Computed values

Compound & Symmetry & System & Theory & Electron affinity [eV] \\
\hline
ordered Hg$_{0.25}$Cd$_{0.75}$Se (100) & P$\bar{4}$3m & outermost layer Hg (out of HgCd), subsurface 2 Se, from the bulk band edges & HSE06 & 4.89 \\